compound	symmetry	system	theory	remark	result
reaction Ni(tmeda)Cl2* → Ni(CH3N(CH3)CH2CHN(CH3)CH3)Cl2* + H* on Al/Ni-terminated NiAl(110) precovered with 5.5 C2H5 per nm²	-	1.64 nm² cell, tmeda: tetramethylethylenediamine	harmonic transition-state theory on r²SCAN+rVV10//rev-vdW-DF2	the same calculation in rev-vdW-DF2 missed its lab check on clean surfaces' barriers; the layer has a lower arrangement that the search missed; the layer rearranges into a higher form than its reference, and a lower one may exist; the search may have missed a lower arrangement of the layer; the barrier may be too low, as DFT didn't follow the whole path; only an estimate, as no saddle converged; may be too fast, as any rise to the separated fragments isn't counted; may be bound too weakly, as this method favours another spin	log₁₀ of the forward rate constant kf (s⁻¹) at 200 °C -11.7; log₁₀ of the forward rate constant kf (s⁻¹) at 300 °C -7.0; log₁₀ of the forward rate constant kf (s⁻¹) at 400 °C -3.8; decadic logarithm of the reactive sticking coefficient at 300 °C in the absence of blocking by the layer -18.3
amorphous GaZnO_x (Ga/Zn = 1/1)	-	O atom (bonded to 3 Ga; 2.75 Å from the defect) at interstitial H (charge -1; as H on metal; nearest metals Ga at 1.5 Å, Zn at 2.8 Å, Zn at 2.9 Å, Ga at 3.1 Å and Ga at 3.2 Å)	r²SCAN	such values missed their lab check; a learned potential made the glass; usually not the lowest form at this charge	¹⁷O quadrupole coupling constant (C_Q) 5.99 MHz; quadrupolar asymmetry parameter ηQ 0.15
HCHO* dissociation to HCO* + H* on F/Rh(111) with 11.9 F atoms/nm²	-	in-plane cell area 1.01 nm²	rev-vdW-DF2	not checked against measurements; an adsorbed state may be short-lived	reaction energy for separately adsorbed reactants and products 1.08 eV
clean W(110) surface	-	N atom (in C6H14N; bonded to 2 C, and to 2 W of the surface) of the adsorbed product of the step SiH3(NiPr2) → SiH3* + NiPr2*, 0.88 nm⁻² coverage	r²SCAN+rVV10	the product may have lower forms	bond length d(N-C) 1.50 Å; distance from adsorbate N to the bonded surface W atom 2.24 Å; height above the topmost non-hydrogen atom of the adsorbate-free surface 1.9 Å
H interstitial in the interfacial region of amorphous SiO₂ on the (2̄01) surface of β-Ga₂O₃	-	z = 1.6 Å into a-SiO₂ (z = 0 at interface 2), nearest bonded atoms 1 O at q = +1 and 1 Ga at q = -1	TASK	one site in one model; its depth differs with its charge; the same calculation in HSE06 missed its lab check	Fermi-level position of the +1/-1 charge-state crossover above the β-Ga₂O₃ VBM 3.33 eV
reaction Co(CH3CH(CH2)NC(CH3)NCH(CH3)CH3)* → Co* + CH3CH(CH2)NC(CH3)NCH(CH3)CH3* on Co/Si-terminated CoSi(100) precovered with 15.4 Si per nm²	-	in-plane cell area 1.56 nm²	harmonic transition-state theory on r²SCAN+rVV10//rev-vdW-DF2	the same calculation in rev-vdW-DF2 missed its lab check on clean surfaces' barriers; the surface itself rearranges; the layer rearranges into a lower form than its reference; an adsorbed state may be short-lived; the layer is metastable; the slab's lower magnetic state isn't used	log10 of the backward rate constant in site⁻¹ s⁻¹ at 300 °C and unit coverages -0.5
monoclinic-phase HfO₂(1̄11) without adsorbates	-	one impact of a neutral 50 eV Ar atom, θ = 75°, impact parameters 1.67 Å to Hf at 0.9 Å below the top and 1.94 Å to O at 0.4 Å below the top, T = 0 K, depth z positive into the slab from the highest host atom, z < 0 above it	r²SCAN molecular dynamics	one trajectory, not a mean	net potential-energy increase ΔEp after 0.8 fs -0.02 eV; net potential-energy increase ΔEp after 5 fs -0.04 eV; net potential-energy increase ΔEp after 9.2 fs -0.04 eV; net potential-energy increase ΔEp after 13.4 fs -0.02 eV; net potential-energy increase ΔEp after 17.6 fs 0.03 eV; net potential-energy increase ΔEp after 21.7 fs 0.07 eV
monoclinic InGaZnO₄ (indium gallium zinc oxide)	P2/m, #10	Mg–vacancy complex (MgZn–VZn), ordered cations, spin moment of 1 μB in the +1 charge state and 0 μB in the 0 charge state	r²SCAN + one-dimensional multiphonon theory with HSE06 coupling	one charge is never the lowest (negative U); the spin is unsure; from an extrapolated curve; such values missed their lab check badly, and real capture can be far faster	hole-capture cross section of the 0 charge state at 300 K, direct multiphonon process 4.6e-16 cm²
GaN (gallium nitride)	-	N–N complex (Nᵢ–Nᵢ), charge 0, C1 symmetry, local vibrational mode: the 2nd highest of 7 found about its light atoms, mainly a stretch of N-N	r²SCAN	-	change in harmonic vibrational wavenumber upon ¹⁵N labeling of both ¹⁴N atoms in the defect -21.6 cm^-1; ¹⁴N → ¹⁵N isotope shift of the harmonic frequency for an N atom 1.36 Å from the defect N atom -16.1 cm^-1
HfZrO₄ (hafnium zirconium oxide)	Pc, #7	Hf-site Sb (SbHf), net magnetization 1 μB (q = -2), 0 μB (q = -3), metastable geometry for q = -2	r²SCAN	one charge is never the lowest (negative U); the same atoms are lower as another defect; such barriers missed their lab check, and real ones can be far lower	classical electron trapping barrier from configuration-coordinate potential energy curves, defect charge -2 before capture 0.03 eV; Marcus barrier for electron capture in charge state -2 0.01 eV
amorphous InZnO_x (In/Zn = 5/1)	-	In atom (bonded to 4 O and 1 H; to 5 O without the defect; 1.99 Å from the defect) at an O vacancy with one H 3.7 Å away (charge -1; as H on metal; the missing O was bonded to 3 In; the metals nearest to the vacant site are In at 1.9 Å, In at 2.0 Å, In at 2.4 Å, In at 2.7 Å and Zn at 4.0 Å)	r²SCAN	not checked against measurements; a learned potential made the glass; the structure isn't a minimum in HSE06; it may ionize in a larger cell; metals trap two of the electrons, and in HSE06 such forms are almost never as stable as charge +1; without the cell's charged background, about 0.2 eV higher per unit of positive charge; with the core hole its sign may differ	In 1s binding energy shift in the initial-state approximation, relative to the In mean in the pristine film 0.40 eV; initial-state contribution to the In 1s binding energy shift, referenced to the same atom with no defect present 0.34 eV
short-circuited Ru(0001)/Hf₀.₅Zr₀.₅O₂(111)/Ru(0001) capacitor with a polar Pca2_1 film	-	6 cation planes thick, ordered alloy, hcp Ru strained to the oxide's in-plane lattice, abrupt single-domain model, P relative to fluorite (cubic), top Ru electrode with its interface plane replaced by W, P away from the top interface	RPBE on r²SCAN+rVV10 geometries	not checked against measurements	out-of-plane electric field E_film (negative if opposed to the polarization P) 3.0 MV/cm
polar o-Hf₀.₅Zr₀.₅O₂ with 12.5% of the cations replaced by Sc and 3.12% of the O sites left vacant as compensation	-	(111) layer under equibiaxial strain of +2%, one Hf₁₄Zr₁₄Sc₄O₆₂ special quasi-random cell, domain-wall-free switching through Pbcm with oxygen displaced across the cation layers	r²SCAN+rVV10	the polar phase is strongly distorted	V/N_cation at the transition state 33.79 Å^3; calculated band gap Eg (at the transition state) 4.00 eV
a-AlOF	-	ligand transfer F* + Si(CH3)3(NMe2) → NMe2* + SiF(CH3)3, which hands NMe2 to a top Al atom (originally bonded to 4 F and 2 O), surface area of 1.39 nm² per cell	rev-vdW-DF2//r²SCAN+rVV10	not checked against measurements; one site of one small amorphous model; the starting site has a lower form	adsorption energy of the reactant in the initial state, negative when bound -0.59 eV; overall reaction energy, separated reactants to separated products -0.32 eV; energy of the adsorbed products relative to the separated reactants, before desorption -1.34 eV; desorption energy of the product molecule 1.01 eV
ferroelectric orthorhombic (Pca2_1) Hf₀.₅Zr₀.₅O₂(111) sandwiched between short-circuited Ir(111) electrodes	-	6 cation planes thick, ordered alloy, fcc Ir strained to fit the film, abrupt single-domain model, polarization counted from cubic fluorite, with 1/2 N added for each outermost cation at its top interface, polarized toward the top interface	PBEsol on r²SCAN+rVV10 geometries	not checked against measurements; includes any change in the interface's reconstruction	uncorrected N incorporation energy at the stoichiometric interface, referenced to N₂ at 0 K 0.08 eV per N added
Mo3Al	Pm-3n	Os on Mo's site	RPBE on r²SCAN geometries	not checked against measurements	Os impurity formation energy, referenced to bulk Os and bulk Mo 0.25 eV